Computed values

When NbWTa2S3Te3Se2 (P3m1, trigonal) (-3% (0001) biaxial strain) is calculated with RPBE (remark: doubtful: it includes the strain energy of another functional's geometry), the strain energy is 32.55 meV atom⁻¹.